We ran r²SCAN+rVV10 on Rb3Tl3PbCl8 in R-3m and found that its nearest-neighbour Pb–Cl distance is 2.90 Å, its nearest-neighbour Tl–Cl distance is 3.20 Å and its nearest-neighbour Rb–Cl distance is 3.24 Å.